First-principles data

compound  symmetry  functional  Ir 5d orbital occupancy per atom  EF-referenced center of mass of the occupied Ir 5d partial DOS [eV]  Zn 3d orbital occupancy per atom  EF-referenced center of mass of the occupied Zn 3d partial DOS [eV]
tetragonal Ta₂MnFeIr₂Zn₂  P-4m2  r2SCAN  8.0  -3.48  9.9  -7.34